Computed values

HfO2 in the polar orthorhombic Pca2_1 structure with Gd replacing 6.25% and Ti replacing 3.12% of the cations, charge-balanced by vacancies on 1.56% of the O sites, fully relaxed, single Hf29Gd2TiO63 SQS | r2SCAN meta-GGA (remark: not checked against measurements; 4f levels left out) | calculated energy band gap (counting any defect levels) 3.04 eV
polar orthorhombic ZrO2 (space group 29) with cation-site Y at 6.25% and compensating O vacancies on 1.56% of the O sublattice, (001) film, in-plane biaxial strain +1%, a single quasi-random Zr30Y2O63 configuration | GGA-PBEsol (remark: not checked against measurements) | calculated energy band gap (counting any defect levels) 3.34 eV
Hf0.5Zr0.5O2 in the tetragonal P42/nmc phase with 6.25% silicon substitution on the cation sublattice, lattice-matched to the polar phase's (111) plane under +3% biaxial strain, own minimum-energy orientation, cation disorder from a single Hf15Zr15Si2O64 SQS | DFT-LDA (remark: not checked against measurements; the tetragonal cell is distorted, and is tetragonal only on average) | calculated energy band gap (counting any defect levels) 4.07 eV
rock salt GaN with Lu on 33.3% of the cation sites, stress-free, one quasi-random Ga32Lu16N48 cell | r2SCAN meta-GGA (remark: the same calculation in HSE06 missed its lab check) | calculated energy band gap (counting any defect levels) 1.92 eV